DFT (r2SCAN) run on LiGd(CO3)2 [C2/c] finished: effective density of states for holes at T = 300 K = 6.2e+19 per cm³, separation of the two highest valence bands in the VBM spin channel = 0.19 eV, absolute VBM↑–VBM↓ separation = 0.14 eV
r²SCAN+rVV10 run on potassium yttrium uranium selenide K3Y2USe6 [C2/m] finished: effective density of states for holes at T = 300 K = 5.4e+20 per cm³, separation of the two highest valence bands in the VBM spin channel = 0.00 eV, absolute VBM↑–VBM↓ separation = 2.10 eV
r²SCAN+U+rVV10 run on Cs3MnBr5 [I4/mcm] finished: effective density of states for holes at T = 300 K = 2.5e+20 per cm³, separation of the two highest valence bands in the VBM spin channel = 0.00 eV, absolute VBM↑–VBM↓ separation = 0.06 eV
DFT (r2SCAN) run on gadolinium scandium vanadium oxide GdScV2O8 [I-4m2] finished: effective density of states for holes at T = 300 K = 3.6e+20 per cm³, separation of the two highest valence bands in the VBM spin channel = 0.01 eV, absolute VBM↑–VBM↓ separation = 0.01 eV
DFT (r2SCAN) run on silver zinc fluoride AgZn3F8 [Cm] finished: effective density of states for holes at T = 300 K = 2.7e+20 per cm³, separation of the two highest valence bands in the VBM spin channel = 0.11 eV, absolute VBM↑–VBM↓ separation = 0.02 eV
DFT (r2SCAN) run on RbHgPdF6 [C2] finished: effective density of states for holes at T = 300 K = 1.5e+21 per cm³, separation of the two highest valence bands in the VBM spin channel = 1.04 eV, absolute VBM↑–VBM↓ separation = 0.90 eV
r²SCAN+rVV10 run on cesium americium iodide CsAmI3 [Cmcm] finished: effective density of states for holes at T = 300 K = 3.1e+20 per cm³, separation of the two highest valence bands in the VBM spin channel = 0.00 eV, absolute VBM↑–VBM↓ separation = 2.76 eV
DFT (r2SCAN) run on rubidium yttrium plutonium oxide Rb3YPu2O9 [P3m1] finished: effective density of states for holes at T = 300 K = 6.1e+20 per cm³, separation of the two highest valence bands in the VBM spin channel = 0.03 eV, absolute VBM↑–VBM↓ separation = 0.96 eV